Computed values

omega-Ti, pressure: 6 GPa by PBEsol -> N(E) within ~0.2 eV of E<sub>F</sub> 0.954 states/eV per atom